First-principles data

tetragonal Ba2BiTaO6 (P4/mmm, tetragonal) (4 GPa) was studied in LDA, where its electronic density of states near the Fermi level (within about 0.2 eV) equals 0.104 states/eV per atom.
Within GGA-PBEsol, Ta2B (I4/mcm) is found to have an electronic density of states near the Fermi level (within about 0.2 eV) of 0.472 states/eV per atom, a direction-averaged ωp of 4.643 eV, a basal-plane Drude plasma energy ħω_p of 3.841 eV, an intraband plasma frequency ωp (E ∥ c) of 5.930 eV, a (ρλ)_avg over directions of 11.49 10⁻¹⁶ Ω m² and a basal-plane ρλ of 16.11 10⁻¹⁶ Ω m².
tetragonal InLiSe (P4/mmm, tetragonal) was studied in GGA-PBEsol, where its electronic density of states near the Fermi level (within about 0.2 eV) equals 0.365 states/eV per atom.
Within GGA-PBEsol, orthorhombic Ca2AgSn (Amm2, orthorhombic) (-1.6% axial strain in the [001] direction) is found to have an electronic density of states near the Fermi level (within about 0.2 eV) of 0.529 states/eV per atom and a longitudinal stress in uniaxial tension (+) or compression (−) of -0.844 GPa.
TiNbC2 (P4/mmm) (at 4.5 GPa) was studied in r²SCAN, where its electronic density of states near the Fermi level (within about 0.2 eV) equals 0.305 states/eV per atom and its mean carrier speed at the Fermi energy equals 6.640 10⁵ m/s.
hexagonal HfTaN2 (P-6m2, hexagonal) was studied in GGA-PBEsol, where its electronic density of states near the Fermi level (within about 0.2 eV) equals 0.320 states/eV per atom and its mean carrier speed at the Fermi energy equals 4.978 10⁵ m/s.
Within vdW-DF-cx, AgCuAu2Sn2 (Immm) (+2% biaxial strain in the (010) plane) (remark: doubtful: it relaxed to a cell whose proportions differ from the given one's by over 8%) is found to have an electronic density of states near the Fermi level (within about 0.2 eV) of 0.336 states/eV per atom, an E_strain of 5.009 meV/atom and a mean in-plane normal stress in the tension-positive convention of 2.052 GPa.
cubic cobalt monogermanide (Pm-3m, cubic) was studied in WC, where its electronic density of states near the Fermi level (within about 0.2 eV) equals 0.755 states/eV per atom, its mean carrier speed at the Fermi energy equals 3.171 10⁵ m/s, its DOS spin polarization near EF equals -45.50 % and its largest atomic spin magnetic moment equals 0.696 Bohr magnetons.